Calculations on the reaction WCp2* + H* → W(Cp)* + CpH* on W(110) with RPBE//rev-vdW-DF2 (remark: the saddle is only one stage's, and another may be higher; DFT didn't follow the whole path) yield an Ea relative to separately adsorbed reactants of 1.73 eV.
With HSE06 on r2SCAN geometries, we obtain for a Ga atom (bonded to 4 O; 3.62 Å from the defect) at interstitial H (charge +1; as a hydroxyl; nearest metals Ga at 2.5 Å, Ga at 2.6 Å, In at 2.9 Å, In at 3.3 Å and Zn at 3.5 Å) in amorphous mixed oxide of indium, gallium and zinc in the atomic proportions 1:3:2 (remark: such values missed their lab check; a learned potential made the glass) a ⁷¹Ga C_Q of -15.4 MHz.
With LAK on r2SCAN geometries, we obtain for an O atom (bonded to 3 Ga; to 4 Ga without the defect; 2.17 Å from the defect) at an O vacancy holding one H (charge +1; as H on metal; the missing O was bonded to 3 Ga and 1 Zn; nearest metals Ga at 2.1 Å, Zn at 2.2 Å, Ga at 2.4 Å, Ga at 2.5 Å and Ga at 3.1 Å) in InGaZnO4 (amorphous, low density, 5.53 g/cm³) (remark: such values missed their lab check; a learned potential made the glass; the structure isn't a minimum in HSE06) a ¹⁷O quadrupolar coupling constant C_Q of 5.78 MHz.
With r2SCAN meta-GGA, we obtain for a nickel dopant on a gallium site in GaAs (spin magnetic moments of 2 and 1 μB in charge states -1 and -2, respectively) (remark: one charge would lose its carrier to a band; such energies were too low in their lab check) a vertical photoluminescence energy for hole capture at charge -2 of 0.94 eV.